At the r2SCAN+rVV10 level, the band of the torsion of OH bonded to Si (mixed with the motion of the slab's own bonds; the lower in wavenumber of 2 such; one mode per cell) at the reacting site after the step O-H* + SiMe3(NC4H8) → O-SiMe2(NC4H8)* + CH4 on a-SiO2 (4.1 OH/nm²) (cell covering 1.5 square nanometres) (remark: one small patch, and a learned potential made the glass; the product may have lower forms; less sure, as it couples to atoms that were held) shows a participation of the named motion in the band of 49 %.
According to r2SCAN+rVV10, the band of the skeletal bend at CH bonded to two C and Ir (mixed with the bend of CH bonded to two C and Ir; skeletal bend at Ir bonded to two C and 9 Ir; the highest in wavenumber of 4 such; 2 modes per cell) at the reacting site after the step RuCp2 → Ru(C5H5)* + C5H5* on bare (111)-oriented Ir (cell covering 1.0 square nanometres) (remark: the product may have lower forms) has a participation of the named motion in the band of 50 %.
At the r2SCAN+rVV10 level, the band of the rock of CH3 bonded to Si (mixed with the rock of CH3 bonded to Ru and Si; the higher in wavenumber of 2 such; one mode per cell) at the reacting site before the step SiMe3* → SiMe2* + Me* (earlier: SiMe3(NMe2) dissociates at its bond to NMe2) on bare (0001)-oriented Ru (cell covering 1.0 square nanometres) shows a participation of the named motion in the band of 63 %.
At the r2SCAN+rVV10 level, the band of the wag of GeH2 bonded to two Ge (one mode per cell) at the reacting site after the step Ge2H6(g) → Ge2H5* + H* (at neighbouring atoms of two dimers in one row (bare Si and bare Ge)) on clean Si(001)-(2×1) surface (cell covering 2.4 square nanometres) (remark: the product may have lower forms) shows a participation of the named motion in the band of 75 %.
According to r2SCAN+rVV10, the band of the Al-O stretch of OH bonded to two Al and Hf (the higher in wavenumber of 2 such; one mode per cell) at the reacting site before the step O-H* + (O)2HfCl2* → (O)3HfCl* + HCl (earlier: HfCl4 binds at O-H and loses Cl as HCl, then the grafted group loses Cl as HCl to another O-H) on hydroxylated α-Al2O3(0001) (15.3 bridging OH/nm²) (cell covering 1.4 square nanometres) (remark: less sure, as it couples to atoms that were held) has a participation of the named motion in the band of 76 %.
At the r2SCAN+rVV10 level, the band of the bend of CH bonded to two C and Ru (mixed with the C-C stretch of CH bonded to two C and Ru; the highest in wavenumber of 6 such; 2 modes per cell) at the reacting site after the step RuCp2 → Ru(C5H5)* + C5H5* on bare Ta(110) (1.2 nm² cell) (remark: the product may have lower forms) shows a participation of the named motion in the band of 59 %.
According to r2SCAN+rVV10, the band of the bend of OH bonded to two Hf (the 3rd highest in wavenumber of 5 such; 3 modes per cell) at the reacting site before the step O-H* + HfCl4 → O-HfCl3* + HCl on hydroxylated monoclinic HfO2(001), with 7.6 bridging OH per nm² (1.1 nm² cell) (remark: less sure, as it couples to atoms that were held) has a participation of the named motion in the band of 75 %.
At the r2SCAN+rVV10 level, the band of the bend of NH bonded to two Si (the higher in wavenumber of 2 such; one mode per cell) at the reacting site after the step Ru(chd)(CO)3 → Ru(chd)(CO)2* + CO (chd = 1,3-cyclohexadiene) on β-Si3N4(0001) with 6.0 NH2 and 6.0 NH per nm² (1.5 nm² cell) (remark: the product may have lower forms) shows a participation of the named motion in the band of 74 %.
At the r2SCAN+rVV10 level, the band of the rock of CH3 bonded to N (mixed with the umbrella of CH3 bonded to Si; the higher in wavenumber of 2 such; one mode per cell) at the reacting site after the step SiMe3(NMe2) → SiMe3* + NMe2* on bare GaAs(110) surface (cell covering 1.4 square nanometres) (remark: the product may have lower forms) shows a participation of the named motion in the band of 59 %.
At the r2SCAN+rVV10 level, the band of the skeletal bend at CH bonded to two C and two W (mixed with the W-C stretch of CH bonded to two C and W; one mode per cell) at the reacting site after the step RuCp2 → Ru(C5H5)* + C5H5* on bare (110)-oriented W (cell covering 1.1 square nanometres) (remark: the product may have lower forms) shows a participation of the named motion in the band of 41 %.
According to r2SCAN+rVV10, the band of the rock of CH3 bonded to N (mixed with the antisymmetric N-C stretch of CH3 bonded to N; the 4th highest in wavenumber of 4 such; one mode per cell) at the reacting site after the step SiMe3(NMe2) → SiMe3* + NMe2* on bare (100)-oriented Cu (cell covering 1.0 square nanometres) (remark: the product may have lower forms) has a participation of the named motion in the band of 55 %.
At the r2SCAN+rVV10 level, the band of the bend of OH bonded to Ga and In (mixed with the Si-O stretch of O bonded to Ga and Si; the higher in wavenumber of 2 such; one mode per cell) at the reacting site after the step O-SiH2(NHtBu)* + H2O → O-SiH2(OH)* + tBuNH2 (earlier: SiH2(NHtBu)2 binds at O-H and loses NHtBu as tBuNH2) on a-InGaZnO4 (6.9 OH/nm²) (cell covering 1.2 square nanometres) (remark: one small patch, and a learned potential made the glass; the product may have lower forms) shows a participation of the named motion in the band of 51 %.